{"formula": "an N dangling bond (backed by three Ga) near the interface of SiO2 on the polar faces of GaN", "case": "0.9 Å into the GaN from interface 2, the N face, (000-1), of GaN against SiO2, total charge 0, reaction: N• + H2 → N-H + H", "xc": "HSE", "remark": "one path at one site in one model; not checked against measurements", "energy difference between final and initial states, E_f − Ei [eV]": -0.46}
{"formula": "a single Ru adatom on two layers of pseudomorphic Pd on W(110)", "xc": "RPBE", "remark": "not checked against measurements; the adatom is metastable, as it's lower once it enters or rearranges the surface; the added element's arrangement is assumed", "lowest-barrier direction's hop activation energy [eV]": 0.718, "energy barrier for the exchange mechanism with a surface atom [eV]": 0.668}